DFT results

PBEsol gives spinel nickel germanate (-0.75% biaxial strain in the (001) plane) a volume of 10 Å³/atom.